Calculated properties

- Ni2SbTaTe2 (10-1) surface (P2_1/m), nonmagnetic calculation: r²SCAN+rVV10 work function φ 4.68 eV
- NaHgAs7O18 (R3m): r2SCAN meta-GGA ε∞ (r2SCAN) 3.92
- MgCrO4 (Cmcm): HSE06 hybrid DFT calculated Eg (direct) 4.03 eV, theoretical density 3.18 g/cm³, formation energy with respect to competing phases 8 meV per atom
- C2HfZr3 (P-3m1): r2SCAN meta-GGA total magnetic moment per atom 0.00 Bohr magnetons per atom